Simulation summary

compound & symmetry & functional & bulk modulus [GPa] \\
\hline
Y$_2$HfTi$_3$Ir$_4$ & C222 & DFT-PBEsol & 155 \\
Sc$_2$GaZr$_3$N$_6$ & C2/m & MACE-MPA-0 (machine-learned potential) & 215 \\